{"formula": "orthorhombic Cd2SnS3", "sg": "Immm, no. 71", "xc": "LDA", "remark": "doubtful: it includes the strain energy of another functional's geometry", "formation enthalpy [eV/atom]": -0.55}
{"formula": "tetragonal Nb5Se4", "sg": "I4/m, no. 87", "case": "+1% biaxial strain in the (110) plane", "xc": "PBEsol", "mean atomic volume [Å³/atom]": 18.6}